Sr2Cu3AgTe4 (C222) was studied in HSE06 (remark: doubtful: the cell and its end members may not have kept one structure), where its enthalpy of mixing ΔH_mix from the I4/mmm end members SrAg2Te2 and SrCu2Te2 equals 14.53 meV/atom.